DFT results

LuCoAl (space group Pnma, no. 62) was studied in r2SCAN, where its magnetization M equals 0.00 μB per atom.